Computed values

1. Ru(EtCp)2 adsorbed on bare Ti(0001), coverage 0.84 per nm², intact: vdW-DF2 (remark: partly dissociated, with a bond stretched by over 18%; at best metastable, as a reacted form is lower in r2SCAN+rVV10) shortest adsorbate–surface Ru–Ti distance 2.34 Å